Computed values

Q: What does PBEsol give for a neutral O vacancy in AuNiO2 [P63/mmc] (32-atom cell, from the pure elements) (remark: doubtful)?
A: The formation enthalpy is 2.08 eV.